With r2SCAN+rVV10, we obtain for delafossite AgAlO2 [R-3m] a ΔHf of -2.2 eV/atom. Calculations on ordered Pt4IrTe1.5Se8.5 [Pm] with r2SCAN meta-GGA yield a ΔHf of -0.4 eV/atom. With r2SCAN meta-GGA, we obtain for Y5Sn2Te5 [I4/mmm] a ΔHf of -1.4 eV/atom. Calculations on PtCrNbO6 [P312] with r2SCAN meta-GGA yield a ΔHf of -2.0 eV/atom. With r2SCAN+rVV10, we obtain for tetragonal BiOCl [P4/nmm] a ΔHf of -1.5 eV/atom. As measured, it has a formation enthalpy of -1.268 eV/atom (tetragonal, 298 K). Calculations on ZnIn4ON4 [R3m] with r2SCAN+rVV10 yield a ΔHf of -0.4 eV/atom. With r2SCAN meta-GGA, we obtain for Ba2CeCd2As4 [R-3m] a ΔHf of -1.1 eV/atom. With r2SCAN+U, we obtain for Ni(ClO4)Cl [C2/c] a ΔHf of -0.4 eV/atom. With r2SCAN meta-GGA, we obtain for Zr2B2N [P-6m2] a ΔHf of -1.4 eV/atom. Calculations on W5Pd2Si10Bi2 [I4/mmm] with r2SCAN meta-GGA yield a ΔHf of -0.2 eV/atom. With r2SCAN meta-GGA, we obtain for KHf4Al4C7 [P-3m1] a ΔHf of -0.6 eV/atom. Calculations on Ba3SrGa3Al3O12Te [R3] with r2SCAN meta-GGA yield a ΔHf of -2.8 eV/atom. With r2SCAN meta-GGA, we obtain for Na2LaTcO6 [P21] a ΔHf of -2.2 eV/atom. Calculations on Sc2NiAs2 [P63/mmc] with r2SCAN meta-GGA yield a ΔHf of -1.3 eV/atom. Calculations on Zn2(BF4)As [I-42d] with r2SCAN+rVV10 yield a ΔHf of -2.1 eV/atom. Calculations on HBr [Pnma] with r2SCAN+D4 yield a ΔHf of -0.3 eV/atom.